reaction of Si(CH₃)₄ with Si₂H₆ to form CH₃Si(CH₃)₂SiH₃ and SiH₃CH₃ in the gas phase by ωB97X-D3(BJ) => Si-C distance (reacting bond in the first reactant) 1.88 Å, Si-C Mayer bond order (reacting bond in the first reactant) 1.12, Hirshfeld charge on the Si in the first reactant 0.39 e, Si-Si distance (reacting bond in the second reactant) 2.33 Å, Si-Si Mayer bond order (reacting bond in the second reactant) 0.95, Hirshfeld charge on the Si at the reaction site in the second reactant 0.2 e
gaseous Si(vinyl)Cl, name: chloro(vinyl)silicon by ωB97X-D3(BJ) => Si-C distance (center to ligand) 1.865 Å, Si-Cl distance 2.088 Å, C-Si-Cl angle 99 degrees
the product complex of the gas-phase ligand exchange Rh(CH2CHCH2)3 + SiH2Cl2 → Rh(CH2CHCH2)2Cl + SiH2ClCH2CHCH2, singlet by ωB97X-D3(BJ) => Si-C distance (bond that the reaction forms) 1.87 Å, Si-C Mayer bond order (bond that the reaction forms) 1.05
transition state of the gas-phase reaction CoCp2 + SiH(NH2)3 → CoHCp + Si(NH2)3(cyclo[CHCHCHCHCH]), quartet path; second reactant: a molecular model of a hydride on nitride; surface modeled: silicon nitride by ωB97X-D3(BJ) (remark: another of the model's groups binds in the highest saddle, which may lie too low) => Si-C distance (forming bond) 2.08 Å, Si-C Mayer bond order (forming bond) 0.73
gaseous Si(CH2Ph)F3 by PBE0-D3(BJ) => Si-C distance (centre to ligand) 1.840 Å, Si-F distance (centre to ligand) 1.580 Å, intrinsic atomic orbital charge on the central Si 1.94 e, Bader charge on the central Si 3.21 e
gaseous SiMe2(SiH3)⁺, singlet, cation of: dimethyl(silyl)silicon by ωB97X-D3(BJ) => Si-C distance (center to ligand) 1.827 Å, Si-Si distance 2.346 Å, C-Si-C angle (at the central atom) 117 degrees, smallest C-Si-Si angle (at the central atom) 121 degrees, largest C-Si-Si angle (at the central atom) 123 degrees
second transition state in the aqueous cleavage of the Si-C bond of SiF3-CH(SiH3)2 (a cluster model of SiC or SiCO) by F⁻, 3 further explicit waters, etchant at 1 mol/L, associative path; at this point: Si-C breaks and H transfer by B3LYP-D4/C-PCM => Si-C distance (bond to the leaving group) 2.448 Å, magnitude of the imaginary frequency 1054 cm-1
intermediate in the aqueous cleavage of the Si-C bond of SiF3-CH3 (a cluster model of a low-k organosilicate) by HF with H3O⁺, 3 further explicit waters, etchant at 1 mol/L, its parts already together, associative path; at this point: adduct by B3LYP-D4/C-PCM => Si-C distance (bond to the leaving group) 1.850 Å
the first transition state in the aqueous cleavage of the Si-C bond of Si(OH)3-CH2SiH3 (a cluster model of SiC or SiCO) by OH⁻, 2 further explicit waters, etchant at 1 mol/L, associative path; at this point: Si-O forms by B3LYP-D4/C-PCM => Si-C distance (bond to the leaving group) 1.871 Å, magnitude of the imaginary frequency 180 cm-1, Si-O distance (forming bond) 2.353 Å, angle between the forming bond and the bond to the leaving group 84 degrees
the reactant complex of the gas-phase reaction Al(CH3)3 + SiH(OSiH3)3 → AlH(CH3)2 + Si(CH3)(OSiH3)3, singlet; second reactant: a molecular model of a hydride; surface modeled: silica by ωB97X-D3(BJ) => Si-C distance (bond that the reaction forms) 3.27 Å, Si-C Mayer bond order (bond that the reaction forms) 0.07
gaseous Si(tBu)Cl2, name: (tert-butyl)dichlorosilicon by ωB97X-D3(BJ) => Si-C distance (center to ligand) 1.900 Å, Si-Cl distance (center to ligand) 2.060 Å, C-Si-Cl angle 110 degrees, Cl-Si-Cl angle 108 degrees
reactant-side complex (gas-phase ligand exchange, SiCl(CH₃)₃ + AlH₃ → SiHCl(CH₃)₂ + AlH₂(CH₃)), S = 0 by ωB97X-D3(BJ) => Si-C distance (bond that the reaction breaks) 1.85 Å, Si-C Mayer bond order (bond that the reaction breaks) 1.18, Al-H distance (bond that the reaction breaks) 1.60 Å, Al-H Mayer bond order (bond that the reaction breaks) 0.92, Si-H distance (bond that the reaction forms) 3.40 Å, Si-H Mayer bond order (bond that the reaction forms) 0.00
transition state of the gas-phase reaction Hf(CH3O)3Cp + Si(NH2)4 → Hf(CH3O)3(NH2) + Si(NH2)3(cyclo[CHCHCHCHCH]), singlet path, step 2 of 2; second reactant: a molecular model of an amino group; surface modeled: silicon nitride by ωB97X-D3(BJ) (remark: another of the model's groups binds in the highest saddle, which may lie too low) => Si-C distance (bond that the reaction forms) 1.90 Å, Si-C Mayer bond order (bond that the reaction forms) 0.93
gas-phase insertion Si(CH3)3(N(CH3)2) + SiF2 → CH3N(CH3)Si(CH3)2SiF2CH3 by ωB97X-D3(BJ) => Si-C distance (reacting bond in the first reactant) 1.87 Å, Si-C Mayer bond order (reacting bond in the first reactant) 1.13, Hirshfeld charge on the Si in the first reactant 0.41 e
first-order saddle point on the gas-phase ligand-exchange pathway from Rh(CH₂CHCH₂)(CO)₂ + Si₂H₆ to RhH(CO)₂ + CH₂CHCH₂SiH₂SiH₃, step 1 of 2 on the singlet surface by ωB97X-D3(BJ) => Si-C distance (bond that the reaction forms) 3.45 Å, Si-C Mayer bond order (bond that the reaction forms) 0.03
transition state of the gas-phase ligand exchange Si(CH3)3(N(CH3)2) + SiH2Cl2 → SiCl(CH3)2(N(CH3)2) + SiH2ClCH3, singlet reaction channel by ωB97X-D3(BJ) => Si-C distance (breaking bond) 2.69 Å, Si-C Mayer bond order (breaking bond) 0.19, Si-Cl distance (breaking bond) 2.37 Å, Si-Cl Mayer bond order (breaking bond) 0.66, Si-Cl distance (forming bond) 3.38 Å, Si-Cl Mayer bond order (forming bond) 0.13
intermediate in the aqueous cleavage of the Si-C bond of Si(OH)3-CH2Cl (a cluster model of a low-k film, as made or after a plasma) by F⁻, 3 further explicit waters, etchant at 1 mol/L, associative path; at this point: adduct by B3LYP-D4/C-PCM => Si-C distance (bond to the leaving group) 1.911 Å, Si-F distance (new bond) 1.787 Å, angle between the new bond and the bond to the leaving group 85 degrees
first-order saddle point on the gas-phase ligand-exchange pathway from Ga(C₂H₅)₃ + SiH₂Cl₂ to Ga(C₂H₅)₂Cl + SiH₂ClCH₂CH₃, singlet reaction channel by ωB97X-D3(BJ) => Si-C distance (forming bond) 2.10 Å, Si-C Mayer bond order (forming bond) 0.70
gaseous SiMe3(NMe2) by PBE0-D3(BJ) => Si-C distance (centre to ligand) 1.871 Å, Si-N distance (centre to ligand) 1.735 Å, intrinsic atomic orbital charge on the central Si 1.29 e, Bader charge on the central Si 2.93 e
the second transition state in the aqueous cleavage of the Si-C bond of Si(OH)3-CH2Cl (a cluster model of a low-k film, as made or after a plasma) by HF, 3 further explicit waters, etchant at 1 mol/L, associative path; at this point: Si-C breaks and 2 H transfers by B3LYP-D4/C-PCM => Si-C distance (bond to the leaving group) 2.779 Å, magnitude of the imaginary frequency 391 cm-1
the first transition state in the aqueous cleavage of the Si-C bond of Si(OH)3-CH2SiH3 (a cluster model of SiC or SiCO) by OH⁻ with N(CH3)4⁺, 3 further explicit waters, etchant at 1 mol/L, its parts already together, associative path; at this point: Si-O forms by B3LYP-D4/C-PCM => Si-C distance (bond to the leaving group) 1.873 Å, magnitude of the imaginary frequency 188 cm-1, Si-O distance (forming bond) 2.352 Å, angle between the forming bond and the bond to the leaving group 85 degrees
intermediate in the aqueous cleavage of the Si-C bond of SiF3-CH3 (a cluster model of a low-k organosilicate) by water (helped by NH3), 3 further explicit waters, etchant at 1 mol/L, associative path; at this point: adduct by B3LYP-D4/C-PCM => Si-C distance (bond to the leaving group) 1.863 Å, Si-O distance (new bond) 1.683 Å, angle between the new bond and the bond to the leaving group 124 degrees
gaseous Si(CF3)⁺, singlet, rearranged, cation of: (trifluoromethyl)silicon by ωB97X-D3(BJ) => Si-C distance 2.278 Å
first-order saddle point on the gas-phase ligand-exchange pathway from Rh(CH₂CHCH₂)₃ + SiH₂I₂ to Rh(CH₂CHCH₂)₂I + SiH₂ICH₂CHCH₂, singlet reaction channel by ωB97X-D3(BJ) => Si-C distance (forming bond) 1.90 Å, Si-C Mayer bond order (forming bond) 1.00
first transition state in the aqueous cleavage of the Si-C bond of Si(OH)3-C≡CH (a cluster model of a low-k film, as made or after a plasma) by HF2⁻, 3 further explicit waters, etchant at 1 mol/L, associative path; at this point: Si-F forms by B3LYP-D4/C-PCM => Si-C distance (bond to the leaving group) 1.848 Å, magnitude of the imaginary frequency 164 cm-1, Si-F distance (forming bond) 2.310 Å, angle between the forming bond and the bond to the leaving group 179 degrees
gas-phase reaction SiH₃N(CH₃)₂ + Al(CH₃)₃ → SiH₂(CH₃)(N(CH₃)₂) + AlH(CH₃)₂ by ωB97X-D3(BJ) => Si-C distance (new bond in the first product) 1.87 Å, Si-C Mayer bond order (new bond in the first product) 1.10, Hirshfeld charge on the Si in the first product 0.36 e, Al-H distance (new bond in the second product) 1.59 Å, Al-H Mayer bond order (new bond in the second product) 0.94, Hirshfeld charge on the Al in the second product 0.55 e
gaseous SiEt(OMe)2⁻, singlet, anion of: ethyldimethoxosilicon by ωB97X-D3(BJ) => Si-C distance (center to ligand) 1.947 Å, Si-O distance (center to ligand) 1.748 Å, smallest C-Si-O angle 93 degrees, largest C-Si-O angle 100 degrees, O-Si-O angle 100 degrees
the second transition state in the aqueous cleavage of the Si-C bond of SiF3-CH(SiH3)2 (a cluster model of SiC or SiCO) by HF, 3 further explicit waters, etchant at 1 mol/L, associative path; at this point: Si-O forms, Si-C breaks and 2 H transfers by B3LYP-D4/C-PCM => Si-C distance (bond to the leaving group) 2.004 Å, magnitude of the imaginary frequency 1079 cm-1, Si-O distance (forming bond) 3.092 Å, angle between the forming bond and the bond to the leaving group 58 degrees
second transition state in the aqueous cleavage of the Si-C bond of Si(OH)3-CH2SiH3 (a cluster model of SiC or SiCO) by acid hydrolysis with H3O⁺, no further explicit waters, etchant at 1 mol/L, direct path with no adduct; at this point: Si-O forms and Si-C breaks by B3LYP-D4/C-PCM => Si-C distance (bond to the leaving group) 2.029 Å, magnitude of the imaginary frequency 63 cm-1, Si-O distance (forming bond) 2.708 Å, angle between the forming bond and the bond to the leaving group 172 degrees
transition state of the gas-phase reaction Hf(CH3)2Cp2 + SiH(NH2)3 → HfH(CH3)Cp2 + Si(CH3)(NH2)3, singlet path; second reactant: a molecular model of a hydride on nitride; surface modeled: silicon nitride by ωB97X-D3(BJ) => Si-C distance (forming bond) 1.95 Å, Si-C Mayer bond order (forming bond) 0.96
intermediate in the aqueous cleavage of the Si-C bond of Si(OSiH3)3-CH3 (a cluster model of a low-k organosilicate) by water (helped by ethylenediamine), 3 further explicit waters, etchant at 1 mol/L, associative path; at this point: adduct by B3LYP-D4/C-PCM => Si-C distance (bond to the leaving group) 1.878 Å
gaseous SiPh⁺, singlet, cation of: phenylsilicon by ωB97X-D3(BJ) => Si-C distance (center to ligand) 1.764 Å